single Na adatom on Si(100)-(2×1), with one OH and one H on each dimer, and every OH on the same side of the row
functional: transition-state theory on r2SCAN+rVV10
remark: this method missed its lab check on barriers; may depend on the cell and k-mesh
surface-diffusion hop rate per path, second-lowest-barrier direction, 25 °C: 0.0015 s⁻¹
surface-diffusion hop rate per path, second-lowest-barrier direction, 100 °C: 1.8 s⁻¹
surface-diffusion hop rate per path, second-lowest-barrier direction, 250 °C: 5500 s⁻¹
surface-diffusion hop rate per path, second-lowest-barrier direction, 400 °C: 480000 s⁻¹